Computed values

r²SCAN run on CaYIn6 [P4/mmm], Hf substituting for Y, 1 in 4 finished: mean density of states in a window of roughly ±0.4 eV centred on EF = 0.430 states/eV per atom
HISS run on Sr₂HfPbO₆ [#14], (010) surface plane, t_film = 11.8 Å finished: CBM depth below vacuum = 3.57 eV
HISS run on MnFe₂Ni [#139], (100) surface plane, t_film = 3.5 Å finished: WF = 3.64 eV
HSE run on CaSn2O5 [Cmcm], neutral O vacancy (3-fold site), 48-atom cell finished: average displacement of first-nearest-neighbor atoms away from the defect site = -0.093 Å, greatest distance moved by any host atom = 0.506 Å
optPBE-vdW run on A15 Nb₃Bi, point defect Cd_Bi, substitution level 1/8 finished: substitution energy = 0.89 eV
r²SCAN run on Ba₄FeCuO₄F₄ [#65] (remark: doubtful) finished: spin polarization near EF = 66.05 %
r²SCAN run on La₂RuZn₃ [#166], point defect La_Ru⁰, 24-site supercell finished: mean density of states in a window of roughly ±0.4 eV centred on EF = 0.671 states/eV per atom
r2SCAN+SOC run on SrCa₄Ag₂ [#11] finished: mean atomic volume = 34.4 Å3/atom
TM run on MgO [P63mc] (remark: doubtful: it includes the strain energy of another functional's geometry) finished: enthalpy of formation = -2.68 eV per atom; vs experimental value: MgO (periclase, Fm-3m): formation enthalpy -601.7 kJ/mol (298 K, coarse crystals)
GGA-PBEsol run on FePtPdNi [#119], (100) surface plane, t_film = 3.8 Å finished: net spin moment = 1.19 μB per atom
HISS run on M-YTaO₄ [#15], point defect Te_Ta, substitution level 1/4 finished: computed ε(lowest unoccupied) − ε(highest occupied) = 1.848 eV, net spin magnetization integrated over the cell = 1 Bohr magnetons, highest spin moment of any atom = 0.202 Bohr magnetons
r2SCAN+SOC run on Sr₄CaAl₉ [#166], point defect Ga_Al (site 1 of 3), 3.7% Ga doping finished: mean density of states in a window of roughly ±0.4 eV centred on EF = 0.412 states/eV per atom